Calculated properties

With PBEsol, we obtain for Si: the Si(001) surface with 3 Ge added, structure e2f00c an E − E$_{initial}$ of 1.66 eV.
With PBEsol, we obtain for SiO2: α-quartz with 1 B, 2 O and 1 H added, structure 8631cf an E − E$_{initial}$ of -13.07 eV.
With PBEsol, we obtain for AlN: AlN with 1 O and 2 Si added, and 2 Al removed, in charge state −2, structure 157a61 an E − E$_{initial}$ of -1.08 eV.
With DFT-r2SCAN, we obtain for HfO2: monoclinic HfO2 with 2 Ta added, and 2 Hf and 1 O removed, in charge state +2, structure d9c898 an E − E$_{initial}$ of -0.36 eV.
With PBEsol, we obtain for SiC: 4H-SiC with 3 Si added and 2 C removed, structure 1ccc6e an E − E$_{initial}$ of -2.44 eV.
Calculations on TiN: the TiN(001) surface with 2 O and 1 H added, and 1 N removed, structure 535a40 with PBEsol yield an E − E$_{initial}$ of 0.16 eV.
With DFT-r2SCAN, we obtain for GaN: GaN with 1 C and 1 Mg added, and 2 Ga and 1 N removed, in charge state −2, structure fcbf76 an E − E$_{initial}$ of -0.96 eV.
Calculations on Ru: the Ru(0001) surface with 1 C and 1 O added, structure 5900eb with DFT-r2SCAN yield an E − E$_{initial}$ of -1.33 eV.
With PBEsol, we obtain for Al2O3: α-Al2O3 with 1 Hf added, and 1 Al and 2 O removed, in charge state +1, structure dbd3cf an E − E$_{initial}$ of -0.21 eV.
With DFT-r2SCAN, we obtain for WSe2: monolayer WSe2 with 2 O and 1 H added, and 1 Se removed, structure fa8547 an E − E$_{initial}$ of -3.69 eV.
With PBEsol, we obtain for MgO: MgO with 2 B and 1 N added, and 1 Mg and 1 O removed, in charge state +1, structure 0b3aa1 an E − E$_{initial}$ of -5.52 eV.
With PBEsol, we obtain for In2O3: In2O3 with 1 N and 2 Sn added, and 2 In removed, in charge state +1, structure 62d6f4 an E − E$_{initial}$ of 0.20 eV.
With DFT-r2SCAN, we obtain for InP: InP with 3 P removed, in charge state +1, structure 7316fd an E − E$_{initial}$ of -0.26 eV.